Calculations on a C interstitial defect in wurtzite aluminum nitride (charge +1, spin 1/2, about Cs symmetry, nucleus: N with 1 C at 1.24 Å and 2 Al at 1.91 Å, with the most spin) with r2SCAN on HSE06 geometries yield a CQ(¹⁴N) of 2.29 MHz and a site spin magnetisation (Voronoi-cell integration) of 0.463 electrons.
Calculations on splitting of Ti(NH₃)I₄* into TiI₄* + NH₃* on the mixed nitrogen/titanium-terminated TiN(100) surface with rev-vdW-DF2 (remark: this method puts whole depositions too far uphill; an adsorbed state has a lower form, perhaps behind a barrier) yield a reaction energy with each species adsorbed separately of 1.85 eV.